Within RPBE, Zr at the Σ13 (31-40)[0001] symmetric tilt grain boundary in hcp Ru (one solute atom per 0.83 nm²) (remark: the same calculation in r2SCAN missed its lab check) is found to have a minimum segregation energy over all sites, relative to a substitutional site in bulk Ru (negative if bound) of -1.70 eV.